Formula  Symmetry  System  Theory  Result
PtRh2YB  No. 123  -  rev-vdW-DF2  average DOS within approximately ±0.2 eV of the Fermi level 0.063 states/eV per atom; Voigt–Reuss–Hill shear modulus 80.54 GPa; VRH-averaged elastic modulus E 212.3 GPa; C11 328.2 GPa; C12 131.7 GPa; C13 114.7 GPa
zirconium dialuminide  No. 191  -4.5% uniaxial strain along [1-100]  HSE  average DOS within approximately ±0.2 eV of the Fermi level 0.268 states/eV per atom; mean magnitude of the group velocity on the Fermi surface 8.631 10⁵ m/s; uniaxial stress (tension positive) -7.365 GPa
BaAgZn2  R-3m  -  OFR2  average DOS within approximately ±0.2 eV of the Fermi level 0.666 states/eV per atom; mean magnitude of the group velocity on the Fermi surface 5.068 10⁵ m/s
ZnRuGa  Pmmm  -  LDA (VWN)  average DOS within approximately ±0.2 eV of the Fermi level 0.499 states/eV per atom; mean magnitude of the group velocity on the Fermi surface 5.806 10⁵ m/s